Calculated properties

r2SCAN meta-GGA run on GaN (P63mc), Sn_Ga at an a-type edge threading dislocation, Burgers vector 1/3⟨11-20⟩, line along [0001], glide plane (1-100), core structure: 5/7 ring, one defect per 10.4 Å of line finished: distance between tin and its closest atom in the bulk, charge +1 = 2.04 Å, Löwdin charge of Sn in the bulk, charge state +1 = 1.46 e
r2SCAN meta-GGA run on Ge (Fd-3m), substitutional Sn on the Ge site at the 90° Shockley partial dislocation, Burgers vector 1/6⟨112⟩, line along ⟨110⟩, glide plane (111), core structure: glide set, with the double-period reconstruction, one defect per 16.1 Å of line finished: distance between tin and its closest atom in the bulk, charge 0 = 2.59 Å, Löwdin charge of Sn in the bulk, charge state 0 = 0.26 e, relaxation volume in the bulk, charge state 0 = 11.0 Å^3
DFT (PBEsol) run on Ru (P63/mmc), Sn replacing Ru at the 1/3⟨11-20⟩(0001) edge dislocation, b = 1/3⟨11-20⟩, ξ ∥ ⟨1-100⟩, gliding on (0001), periodic images of the defect 9.3 Å apart along the line finished: Sn nearest-neighbour distance in bulk = 2.71 Å, Lowdin charge of Sn, bulk = -0.24 e
r2SCAN meta-GGA run on interstitial Sn in organosilicate glass (SiCOH) with a CH3/Si ratio of 2/3, for q = 0, averaged over cells with only the lowest-energy site of each counted (remark: this method missed its lab check; the glass is a bond-switching model) finished: separation of the tin atom from its closest neighbor = 1.76 Å